DFT results

Formula & System & Method & Remark & ΔE‡ (from the adsorbed state) [eV] & E$_{TS}$ relative to separated reactants [eV] & E$_b$,rev referenced to the adsorbed products [eV] & Energetic span of the reaction path, desorption included (largest rise from any state to a later one) [eV] \\
\hline
SiO$_2$(101) surface (α-cristobalite) bearing 4.9 OH/nm² as single silanols & reaction Hf-O-H* + ZnEt2 → Hf-O-ZnEt* + C2H6 (next cycle's ligand exchange; following O-H* + HfCl4 → O-HfCl3* + HCl and then O-HfCl3* + H2O → O-HfCl2(OH)* + HCl and then O-HfCl2(OH)* + H2O → O-HfCl(OH)2* + HCl and then O-HfCl(OH)2* + H2O → O-Hf(OH)3* + HCl; the grafted Hf is bonded to one O and one OH of the surface), in-plane supercell area 1.63 nm² & rev-vdW-DF2//r2SCAN+rVV10 & r2SCAN+rVV10 missed its lab check on barriers & 0.76 & 0.20 & 1.61 & 0.76 \\